Computed values

Formula  Symmetry  System  Functional  Remark  Result  lab value
HfO2  C2/m  -1.6% isotropic strain within the (100) plane  vdW-DF2  doubtful  effective mass of electrons 2.27 m_e  -
SnGeSe2  -  two-dimensional structure  HSE06@PBE  -  calculated minimum direct energy gap 1.607 eV  -
Sn2OH2  C2/m  ε_biax = +1.5% in the (010) plane, all other strains zero  HSE06@PBE  -  calculated minimum direct energy gap 0.795 eV  -
MgSnN2  R3m  at 10 GPa  WC  -  atomic volume 13.2 Å^3/atom  -
beta-Sn3N4  P6_3/m  -  DFT (PBEsol)  -  unit-cell parameter a 8.833 Å; c 3.435 Å; volumetric mass density 5.897 g/cm³; mean nearest-neighbor separation 2.030 Å  Sn3N4 (γ, spinel, Fd-3m): density 7.42 g/cm³
cubic CsPbCl3  Pm-3m  -  HSE06@PBE  -  calculated VBM–CBM gap 2.82 eV  -
TiBiCo2O6  R3  -  DFT (r2SCAN)  -  largest local magnetic moment (spin contribution) 2.503 μ_B  -
Sr2H3I  P-3m1  +2% strain along [1-100], no Poisson relaxation  HSE06@PBE  -  calculated VBM–CBM gap 3.04 eV  -
Y2Cl3  C2/m  +1.2% isotropic strain within the (001) plane  PET-OMat-S+D3(BJ) (machine-learned potential)  -  atomic volume 25.8 Å^3/atom  -
HfMoN2  P-6m2  -  PET-MAD-S 1.6 (machine-learned potential)  -  lowest zone-centre optic mode frequency (negative when imaginary) -131.6 1/cm  -
LiAuSn2  P-3m1  -1.5% uniaxial deformation along [0001]  DFT (PBEsol)  -  calculated VBM–CBM gap 0.00 eV  -
LaLuY2O6  P3m1  -2.25% biaxial strain in the (0001) plane, other dimensions held  HSE06@PBE  -  calculated minimum direct energy gap 6.302 eV  -
AgIn  P3m1  +0.8% uniaxial deformation along [0001]  DFT (PBEsol)  doubtful  density of states within about 0.2 eV of the Fermi energy 0.313 states/eV per atom  -
BiSc3N4  C2/m  -  PBE0  -  calculated minimum direct energy gap 2.824 eV  -
HfWN2  P-6m2  -  optB88-vdW  -  density of states within about 0.2 eV of the Fermi energy 0.259 states/eV per atom; average Fermi velocity 2.745 10⁵ m/s  -
Ge3Si  P-6m2  +1% uniaxial strain along [0001]  DFT (r2SCAN)  -  mean transverse strain ε_trans -0.107 %  -